{"compound": "Ga3AlAsSb3", "space_group": "P1, no. 1", "system": "neutral gallium monovacancy (site 1 of 3), 32-atom supercell, elemental reference states", "method": "r2SCAN", "remark": "doubtful", "formation energy [eV]": 2.78}
{"compound": "Ti2MoNi", "space_group": "P4/mmm, no. 123", "method": "rev-vdW-DF2", "volume [Å³ per atom]": 14.5}